Calculated properties

1. Ta$_{2}$WMo$_{2}$C$_{5}$ in P3m1: GGA-PBEsol energy of formation -0.24 eV/atom
2. Sc3Pd2Au in P4/mmm: GGA-PBEsol volume 17.9 Å³/atom
3. Mg2CdZn2Te5 in I-4m2: HSE bulk modulus 41 GPa
4. ordered Hg$_{0.5}$Cd$_{0.5}$Se in R3m: HISS+SOC computed smallest direct gap 0.692 eV
5. Mg$_{2}$CaBN$_{3}$ in P6$_{3}$/mmc: optB88-vdW density of states within about 0.4 eV of the Fermi level 0.210 states/eV per atom
6. CH5NO2 in Pc, at 3 GPa: r²SCAN+D3(BJ)-ATM volume 7.5 Å³/atom
7. Rb$_{2}$PbO$_{3}$ in Cmc2$_{1}$: r²SCAN+rVV10+SOC computed band gap 1.92 eV
8. HfZrZnIn in P4mm: DFT-LDA volume 18.7 Å³/atom
9. Zr$_{2}$InC MAX phase: mBEEF density of states within about 0.2 eV of the Fermi level 0.263 states/eV per atom
10. LaOsSi$_{3}$ in I4mm, -2% biaxial strain in the (001) plane: HSE volume 17.7 Å³/atom
11. B3P2Bi in P3m1: r²SCAN volume 14.4 Å³/atom
12. MgPb$_{2}$Br$_{5}$Cl in Cm: GGA-PBEsol lowest optical phonon at the zone centre (negative if imaginary) 31.37 cm⁻¹, mean electronic relative permittivity 4.540, long-wavelength refractive index (mean over directions) 2.131
13. Sr$_{2}$HfS$_{4}$ in Pbam, -1% uniaxial strain along [010]: MGGAC computed smallest direct gap 2.138 eV
14. LaRh$_{2}$PtB in P4/mmm: PET-OMat-S (machine-learned potential) energy of formation -0.75 eV/atom
15. B$_{5}$N$_{2}$P$_{2}$As in Cm: BEEF-vdW volume 9.7 Å³/atom
16. La$_{3}$InS$_{6}$ in R3: r²SCAN (remark: doubtful) hole mass (harmonic mean over directions) 2.079 m_e